First-principles data

hybrid DFT (HSE06) run on Mg2Rh [C2/c] finished: density of states within about 0.2 eV of the Fermi level = 0.346 states/eV per atom, shear modulus (Hill average) = 27.66 GPa, Young's modulus (Hill average) = 75.18 GPa, Poisson's ratio (Hill average) = 0.359, longitudinal speed of sound in a polycrystal = 4.947 km/s, transverse speed of sound in a polycrystal = 2.321 km/s